- hydroxylated monoclinic ZrO2 (-111) facet with 4.5 μ-OH groups per nm², surface Zr atom (bonded to 6 O, and to Cl of the adsorbate; 1.7 Å below the adsorbate-free surface's top heavy atom; one of 2 alike) beside intact adsorbed Si(nPr)Cl3, θ = 0.75 nm⁻²: PBEsol ΔSCF on r2SCAN+rVV10 geometries (remark: its lab check passed, but had no case like this; partly dissociated, with a bond stretched by over 18%; its calibration, in a metal, may not carry over; at best metastable, as a reacted form is lower; a bond of the surface opens; less sure for a transition metal in a compound) Zr 3d5/2 BE (vs. E_vac of the adsorbate-free surface, one-point calibration to experiment) 185.97 eV
- NH2- and NH-covered beta-phase Si3N4(0001) (6.0 and 6.0 per nm², respectively), Zr atom (in a molecule with no bond to the surface; bonded to 4 N) of intact adsorbed Zr(NEtMe)4, θ = 0.67 nm⁻²: r2SCAN ΔSCF on r2SCAN+rVV10 geometries (remark: its lab check passed, but had no case like this; its calibration, in a metal, may not carry over; less sure for a transition metal in a compound) Zr 3d5/2 BE (vs. E_vac of the adsorbate-free surface, one-point calibration to experiment) 184.61 eV
- amorphous Al2O3 with 7.2 OH per nm², Zr atom (in C11H24N3Zr; bonded to 3 N and 5 C, and to O of the surface) of reacted ZrCp(NMe2)3 (turned into C11H24N3Zr (with H from the slab, on O)), coverage 0.45 per nm²: r2SCAN ΔSCF on r2SCAN+rVV10 geometries (remark: its lab check passed, but had no case like this; one small patch, and a learned potential made the glass; the surface is metastable, as it has a lower form; its calibration, in a metal, may not carry over; other products may be lower; less sure for a transition metal in a compound) Zr 3d5/2 BE (vs. E_vac of the adsorbate-free surface, one-point calibration to experiment) 186.32 eV